Simulation summary

crystal & case & functional & remark & result \\
\hline
slab of Si(110) whose top-layer atoms are each capped with one H & etch step (*Si)(*SiH)SiF2 → the surface without it + SiF2(g) (SiF2 leaving; once the site has reacted with 1 HF), 1.25 nm² cell & RPBE//r2SCAN+rVV10 & r2SCAN+rVV10 missed its lab check on barriers & activation barrier 1.90 eV; reverse barrier (from the adsorbed products) 0.91 eV \\
OH-terminated SiO$_2$(101) (α-cristobalite, single silanols, 4.9 OH nm⁻²) & etch step (*O)3SiF + CF4(g) → (*O)2SiF2 + *OCF3 (CF4 breaking the Si-O back bond), 1.63 nm² cell & r2SCAN+rVV10 & this method missed its lab check on barriers & activation barrier (from the adsorbed state) 3.33 eV; transition-state energy (relative to the separated reactants) 3.09 eV; reverse barrier 2.81 eV; overall barrier (largest rise from any state to a later one) 3.33 eV \\